{"formula": "defect chalcopyrite CdAl2Te4", "sg": "I-4, no. 82", "xc": "r2SCAN+rVV10 and r2SCAN", "elastic stiffness C16 [GPa]": 0.5}
{"formula": "Ag1 Bi2 F12", "sg": "P-1, no. 2", "xc": "r2SCAN+rVV10", "lattice vibrational free energy at 50 K [meV per atom]": 47, "lattice vibrational free energy at 100 K [meV per atom]": 43, "lattice vibrational free energy at 200 K [meV per atom]": 27, "lattice vibrational free energy at 298 K [meV per atom]": 1, "lattice vibrational free energy at 600 K [meV per atom]": -117, "lattice vibrational free energy at 1000 K [meV per atom]": -330}
{"formula": "C2H6MnO6P2", "sg": "P-1, no. 2", "xc": "r2SCAN+rVV10", "lattice vibrational free energy at 50 K [meV per atom]": 173, "lattice vibrational free energy at 100 K [meV per atom]": 172, "lattice vibrational free energy at 200 K [meV per atom]": 166, "lattice vibrational free energy at 298 K [meV per atom]": 156, "lattice vibrational free energy at 600 K [meV per atom]": 102, "lattice vibrational free energy at 1000 K [meV per atom]": -11}
{"formula": "Be1 Hg1 Te2", "sg": "Cm, no. 8", "xc": "r2SCAN + spin-orbit coupling", "remark": "The undoped crystal's own electrons and holes change the coefficient by 10 μV/K or more up to 10¹⁸ per cm³ at 900 K, and the second set's often at heavier doping and lower temperature too. Those values hang on the gap, and on giving electrons and holes the same relaxation time. r2SCAN usually makes a gap too narrow. HSE06 gives these bands a gap of 1.37 eV", "intrinsic carrier concentration at 600 K [cm⁻³]": 2e+15, "intrinsic carrier concentration at 900 K [cm⁻³]": 1.2e+17}
{"formula": "Al1 Ca2 O6 Pt1", "sg": "P21/c, no. 14", "case": "at T = 600 K", "xc": "DFT (r2SCAN)", "50% thermal conductivity accumulation frequency at 100 nm grain size [1/cm]": 88, "90% thermal conductivity accumulation frequency at 100 nm grain size [1/cm]": 214}
{"formula": "Li4 Mo1 O5", "sg": "P-1, no. 2", "xc": "DFT (r2SCAN)", "1D u_rms(Li) at 298 K [Å]": 0.123, "1D u_rms(Mo) at 298 K [Å]": 0.069, "1D u_rms(O) at 298 K [Å]": 0.081}
{"formula": "Cd1 Cs1 Pr1 Te3", "sg": "Cmcm, no. 63", "xc": "r2SCAN+rVV10 and r2SCAN", "effective longitudinal optical phonon frequency [meV]": 17}
{"formula": "Bi2 Nb1 Rh2 Y1", "sg": "Pmn21, no. 31", "xc": "DFT (r2SCAN)", "elastic stiffness C44 [GPa]": 49.8, "elastic stiffness C55 [GPa]": 48.5, "elastic stiffness C66 [GPa]": 51.1}
{"formula": "Pr(OH)3", "sg": "P63/m", "xc": "DFT (r2SCAN)", "high-frequency edge of the phonon DOS [1/cm]": 3805, "ωLO,max at Γ [1/cm]": 3805, "centroid of the phonon DOS [1/cm]": 854, "Debye temperature from the first moment of the phonon density of states [K]": 1639, "widest phononic band gap [1/cm]": 3030, "vibrational zero-point energy [meV per atom]": 158.9}
{"formula": "Mn1 O6 Rh1 Te1", "sg": "P-31c, no. 163", "xc": "r2SCAN+U", "magnetization M [μ_B/atom]": 0.44}
{"formula": "half-Heusler ThPtSn", "xc": "DFT (r2SCAN)", "largest longitudinal piezoelectric stress constant [C m⁻²]": 0.58, "maximum d33 over all directions [pC/N]": 7.7, "max. piezo charge constant d (shear mode) [pC/N]": 13.3, "absolute value of the hydrostatic piezoelectric charge coefficient [pC/N]": 0.0, "maximum longitudinal piezoelectric voltage coefficient [mV m/N]": 34.4, "largest electromechanical coupling k_t² [%]": 0.9}
{"formula": "ScRhTe", "sg": "F-43m", "xc": "DFT (r2SCAN)", "constant-volume specific heat capacity at 298 K [J/(g K)]": 0.256}
{"formula": "Ba2Mn(BO3)2", "sg": "C2/m", "xc": "r2SCAN+U and HSE06", "frequency of the most intense IR-active phonon [1/cm]": 1203, "maximum IR mode intensity [km/mol]": 2676, "total integrated IR intensity [km/mol]": 8321, "maximum polar LO phonon wavenumber [1/cm]": 1333}
{"formula": "ZnScGaO4", "sg": "R3m", "xc": "DFT (r2SCAN)", "highest linear electro-optical (Pockels) coefficient [pm/V]": 1.50, "max. electro-optic FOM (n³r) [pm/V]": 11.8, "maximum electro-optic figure of merit n³r/ε (ε along the field) [pm/V]": 0.72}
{"formula": "Fe1 O7 P2 Zn1", "sg": "P-1, no. 2", "xc": "r2SCAN+U and HSE06", "maximum polar LO phonon wavenumber [1/cm]": 1240}
{"formula": "Mg1 Se1 Te1 Zn1", "sg": "R3m, no. 160", "case": "electron transport", "xc": "r2SCAN + spin-orbit coupling", "Seebeck coefficient at 300 K and a carrier concentration of 1e+18 cm⁻³ [uV/K]": -260, "Seebeck coefficient at 300 K and a carrier concentration of 1e+19 cm⁻³ [uV/K]": -98, "Seebeck coefficient at 300 K and a carrier concentration of 1e+20 cm⁻³ [uV/K]": -57}